Calculated properties

- BaSr in P-6m2: r2SCAN Ba magnetic moment -0.06 μB
- Mn3Ta2S8 in No. 55: r2SCAN Ta magnetic moment -0.21 μB